First-principles data

compound, space group, system, theory, remark, formation energy [eV]
open-framework silicon (Si24), #63, "neutral Si vacancy (site 2 of 3), relative to the pure elements, supercell of 36 atoms", SCC-DFTB (tight binding), doubtful, 4.62
ordered Zn0.5Cd0.5TiO3, #146, "neutral missing O atom (3-fold site), relative to the pure elements, supercell of 40 atoms", DFT-PBEsol, -, 4.69
rock-salt indium monotelluride, -, "neutral missing In atom, In-rich limit, 32-atom supercell", PET-MAD-S 1.6 (machine-learned potential), -, 0.36
C6Si5Zr, #146, "neutral antisite Si on the C sublattice (site 2 of 4), relative to the pure elements, supercell of 24 atoms", DFT-PBEsol, doubtful: it includes the strain energy of another functional's geometry, 2.87
Cd2MgZnS3Te, Pm, "neutral Cd-on-Zn antisite, 32-atom cell, from the pure elements", r2SCAN+SOC, doubtful: it includes the strain energy of another functional's geometry, 0.37
ordered Sn0.125Si0.375Ge0.5, #115, "neutral missing Si atom (site 2 of 2), relative to the pure elements, supercell of 32 atoms", DFT-PBE, doubtful, 2.32
W2Cr2CN, P4mm, "neutral Cr-on-W antisite (next to 1 C and 4 N), 24-atom cell, from the pure elements", DFT-PBE, -, -0.44
AsGa2N, #156, "neutral missing As atom, relative to the pure elements, supercell of 36 atoms", DFT (LDA), doubtful: it includes the strain energy of another functional's geometry, 1.13
CMoN2Nb3, #107, "neutral antisite N on the C sublattice, relative to the pure elements, supercell of 35 atoms", DFT-PBEsol, -, -1.32
GeRu2Zn, #123, "neutral O interstitial, relative to the pure elements, supercell of 32 atoms", DFT-r2SCAN, doubtful: it includes the strain energy of another functional's geometry, -0.27
GeNaO5Ta, #15, "neutral missing Ta atom, relative to the pure elements, supercell of 32 atoms", DFT-PBEsol, -, 18.87
tantalum carbide (TaC), #186, "neutral native C interstitial, Ta-rich limit, 36-atom supercell", DFT-r2SCAN, -, 2.08
ordered SbAsSe1.5Te1.5, #8, "neutral missing Te atom (site 2 of 3), relative to the pure elements, supercell of 30 atoms", PBE+D3(BJ), -, 1.36
geversite (platinum diantimonide), -, "neutral antisite Sb on the Pt sublattice, Sb-rich limit, 24-atom supercell", DFT-r2SCAN, -, 1.59
Al2C4Ta3Ti3, #164, "neutral missing C atom (site 1 of 2), relative to the pure elements, supercell of 48 atoms", DFT-r2SCAN, doubtful, 2.83
ordered W0.5Mo0.5Si2, #11, "neutral missing W atom, relative to the pure elements, supercell of 24 atoms", DFT-r2SCAN, -, 3.49
HfZrO4, Pc, "neutral O vacancy (site 2 of 4), 24-atom cell, from the pure elements", DFT-PBEsol, -, 6.32
antifluorite sodium sulfide, -, "neutral missing S atom, S-rich limit, 48-atom supercell", PBE+D3(BJ), doubtful: it includes the strain energy of another functional's geometry, 4.42
ordered Ta0.5Nb0.5C, #187, "neutral antisite Ta on the Nb sublattice, relative to the pure elements, supercell of 32 atoms", PET-MAD-S 1.6 (machine-learned potential), -, -0.11
Ge3Si11, #8, "neutral missing Ge atom (site 2 of 3), Ge-rich limit, 56-atom supercell", r2SCAN+rVV10, doubtful: it includes the strain energy of another functional's geometry, 3.82
Ba2TiSnO6, Amm2, "neutral O vacancy (next to 1 Ti), 30-atom cell, from the pure elements", DFT-PBE, doubtful: it includes the strain energy of another functional's geometry, 5.38
Ta3NbSe8, P-6m2, "neutral Ta vacancy (site 2 of 2), 36-atom cell, from the pure elements", PBE+D3(BJ), -, 4.33
tin carbide (SnC), #186, "neutral missing C atom (site 1 of 2), Sn-rich limit, 32-atom supercell", PET-OMat-S (machine-learned potential), -, 1.81
Al6TiW, #65, "neutral missing Al atom (site 3 of 3), relative to the pure elements, supercell of 32 atoms", optB88-vdW, doubtful: it includes the strain energy of another functional's geometry, 1.33
AlAs3GaIn, #1, "neutral missing Al atom (site 2 of 2), relative to the pure elements, supercell of 24 atoms", DFT (LDA), doubtful: it includes the strain energy of another functional's geometry, 3.65
TiNbCo4, F-43m, "neutral Co-on-Ti antisite, 24-atom cell, from the pure elements", DFT-PBE, -, 0.96
CCaFKO3, #187, "neutral native Ca interstitial, relative to the pure elements, supercell of 28 atoms", DFT-PBE, -, 1.93
omega-tungsten diboride, -, "neutral missing B atom (site 1 of 3), B-rich limit, 48-atom supercell", DFT-PBE, doubtful: it includes the strain energy of another functional's geometry, 2.51
SnSi5, I-4m2, "neutral F interstitial, 30-atom cell, Si-rich", PW91, doubtful: it includes the strain energy of another functional's geometry, -1.84
AlCTaTi, #164, "neutral antisite Al on the C sublattice (next to 6 Ti), relative to the pure elements, supercell of 32 atoms", MACE-MPA-0 (machine-learned potential), -, 5.76
aluminum antimonide (AlSb), #156, "neutral missing Al atom, in-plane strain: +0.8% biaxial, plane: (0001), cell size: 36 atoms, μ_Al at the Al-rich limit", DFT (LDA), doubtful: it includes the strain energy of another functional's geometry, 2.94
ordered Hf0.75Ti0.25O2, #21, "neutral missing O atom (site 1 of 3), relative to the pure elements, supercell of 36 atoms", WC, doubtful: it includes the strain energy of another functional's geometry, 6.55